hexagonal Ti₄AlC₂O (space group No. 187) by MACE-MPA-0 (machine-learned potential) → lowest zone-centre optic mode frequency (negative when imaginary) 77.06 1/cm
Be2ZnSe2Te (space group I-4m2) by PBEsol → lowest zone-centre optic mode frequency (negative when imaginary) 82.72 1/cm